Calculated properties

crystal	space group	case	functional	N(E) within ~0.2 eV of E$_F$ [states/eV per atom]	energy difference ΔE with respect to the unstrained lattice [meV per atom]	average of the two in-plane principal stresses (tension taken as positive) [GPa]
Al5P4Sb	R3m	+1% biaxial strain in the (0001) plane, other dimensions held	DFT-PBEsol	0.045	2.291	1.722